Calculated properties

Formula & Space group & System & Theory & Remark & Crystal density [g/cm3] & Volume change relative to the perfect crystal with the same number of lattice sites (uncertainty at least 0.5 percentage points) [%] \\
\hline
Co & P63/mmc & randomly placed interstitial B atoms, 12.0 per 100 lattice sites, begun with parallel moments & PBEsol & from only two cells; many defects may have changed form on relaxing; a cell changed shape, which a film might not allow & 8.97 & 7.9 \\
NiAl & Pm3̄m & randomly distributed substitutional B on Al sites, 2.8 per 100 lattice sites, or 6% of the Al sites & PBEsol & many defects may have changed form on relaxing & 6.09 & -1.1 \\